{"compound": "zinc-blende GaAs", "space_group": "F-43m", "system": "Se on As's site next to a vacancy of Ga, charge -2, atom: As with 3 Ga at 2.42 to 2.43 Å, 2.2 Å from the defect", "method": "HSE06 ΔSCF on r2SCAN geometries", "remark": "such values missed their lab check; one k-point can split like atoms by about 0.3 eV", "core-level As 3d binding-energy shift (relative to the perfect crystal) [eV]": -1.15}